Computed values

compound, symmetry, case, method, remark, result
NiCo4, C2/m, -, PBEsol+DMFT, -, highest long-lived on-site d-electron moment in the paramagnetic (PM) phase 0.737 Bohr magnetons; largest unscreened (instantaneous) d-shell local moment 1.602 Bohr magnetons; ratio of the quasiparticle effective mass to the band mass 2.132
In3Al2Cu3Ni2, Cm, -, MACE-MPA-0 (machine-learned potential), -, ΔH_f -0.16 eV per atom
Ni2Zr5(001) slab, C2/c, 9.3 Å film, DFT-HSE06, -, workfunction 3.60 eV
Sc2NbSi2, P4/mbm, "Zr substituting for Nb, 1 in 6", DFT-PBEsol, -, mean density of states in a window of roughly ±0.4 eV centred on E_F 0.804 states/eV per atom
Cd4ZnSe2Te3, R3m, "(11-20) surface, 8.8 Å film", DFT-HSE06, -, calculated minimum vertical band gap 2.217 eV
PtCo2Ir, P4/nmm, -, DFT-PBEsol, -, mean density of states in a window of roughly ±0.4 eV centred on E_F 1.410 states/eV per atom; spin polarisation of the electronic states near the Fermi level -11.23 %; maximum site-projected spin moment 1.562 Bohr magnetons
MgCa4Te5, Immm, -, SevenNet-0 (machine-learned potential), -, average volume per atom 31.7 Å3/atom
Zn6Fe, Fm-3m, "Fe-site Ni (Ni_Fe), 1 in 4", OFR2, -, mean density of states in a window of roughly ±0.4 eV centred on E_F 0.365 states/eV per atom; spin polarisation of the electronic states near the Fermi level -6.57 %; total spin magnetic moment of the cell 5.306 Bohr magnetons; maximum site-projected spin moment 1.874 Bohr magnetons
Y3Pd4Ga4, C2/m, "Pb substituting for Ga, 1 in 12", DFT-HSE06, -, mean density of states in a window of roughly ±0.4 eV centred on E_F 0.446 states/eV per atom
Ba2VN3, Cmce, "Ge substituting for N (site 2 of 3), 1 in 12", MACE-MPA-0 (machine-learned potential), -, substitutional energy 2.79 eV
Hg2Cd3Se5(11-20) slab, R3m, 6.5 Å film, DFT-HSE06, -, calculated minimum vertical band gap 1.872 eV
Ir2Nb3Ti3, R32, "neutral Nb-site vacancy (V_Nb), 32-atom cell", DFT-r2SCAN, -, average outward displacement of the defect's nearest neighbors -0.033 angstrom; maximum host-atom displacement 0.340 angstrom
K2AuP, Cmcm, "Pb substituting for Au, 1 in 8", SCAN, doubtful: it includes the strain energy of another functional's geometry, substitutional energy 1.94 eV
delafossite CuInO2, R-3m, "Mn substituting for Cu, 1 in 7", DFT-r2SCAN, -, length of lattice vector a 3.317 angstrom; c lattice constant 17.56 angstrom; average bond length at the dopant site (2 nearest neighbors) 1.901 angstrom; per-atom volume change ΔV/V_0 1.356 %
Pd6Sb2P, P-62m, -, optB88-vdW, -, mean density of states in a window of roughly ±0.2 eV centred on E_F 0.573 states/eV per atom
Rh3W, P6_3/mmc, "W-site Ru (Ru_W), 1 in 6", PET-OMat-S (machine-learned potential), -, substitutional energy 1.66 eV
MoW3S4Te4, Cm, "2D sheet, 2 layers", optB88-vdW, -, calculated minimum vertical band gap 1.145 eV
ZnMgTe2(110) slab, I-42d, 11.1 Å film, DFT-HSE06, -, surface energy 0.31 J/m^2
SnGa4Sb2Se, I-42m, -, N12, -, calculated E_gap (HOMO-LUMO) 0.117 eV
Al5W, P6_322, "W-site Re (Re_W), 25% Re", DFT-r2SCAN, -, mean density of states in a window of roughly ±0.4 eV centred on E_F 0.195 states/eV per atom
Si5C, Cmc2_1, "neutral F interstitial defect (F_i), 60-atom cell, C-rich", DFT-r2SCAN, -, defect formation enthalpy ΔH_f -3.31 eV
ZrFe4Si2, P42/mnm, -, HISS, -, net magnetic moment μ 1.59 μ_B/atom
Pd2Pt3Fe5(101) slab, P4/mmm, 10.6 Å film, DFT-HSE06, doubtful: it includes the strain energy of another functional's geometry, surface energy 1.81 J/m^2
Ca6SeTe5, C2/m, -, DFT-PBEsol, -, ΔH_f -1.71 eV per atom
Ni3Ge(100) slab, I4/mmm, 7.2 Å film, PET-OMat-S (machine-learned potential), -, surface energy 1.82 J/m^2
AlPd4Ca2Ge3, P-4m2, "Al-site Pb (Pb_Al), 1 in 4", DFT-r2SCAN, -, substitutional energy 1.16 eV
HgCu2GeS3Se, Cm, "Hg-site Ga (Ga_Hg), 1 in 4", DFT-PBEsol, doubtful, total spin magnetic moment of the cell 0.136 Bohr magnetons; maximum site-projected spin moment 0.017 Bohr magnetons
TiHf5C6, P-3m1, "neutral C-site vacancy (V_C) (site 2 of 3), 36-atom cell, from the pure elements", DFT-r2SCAN, -, defect formation enthalpy ΔH_f 0.93 eV
FrTl2Cl3, I4/mmm, -, DFT-r2SCAN, -, average volume per atom 37.8 Å3/atom
NbMoWSSe5, Cm, -, rev-vdW-DF2, -, ΔH_f -0.76 eV per atom
Ga3MnBa, P4/mmm, "Ga-site Al (Al_Ga), 1 in 18", DFT-HSE06, -, calculated E_gap (HOMO-LUMO) 0.000 eV
1T-HfTe2, P-3m1, "Zn substituting for Hf, 1 in 9", vdW-DF3-opt1, -, mean density of states in a window of roughly ±0.4 eV centred on E_F 0.328 states/eV per atom